DFT results

| Formula | Space group | Case | Method | Remark | Result |
|---|---|---|---|---|---|
| Pd4Au3Al | I4/mmm | (100) surface, 10.2 Å film | r2SCAN+D3(BJ) | - | WF 5.05 eV |
| Hf₂TaNbGe₂ | Immm | - | SevenNet-l3i5 (machine-learned potential) | without LO-TO splitting | highest-frequency Γ mode without LO–TO splitting 229 cm⁻¹ |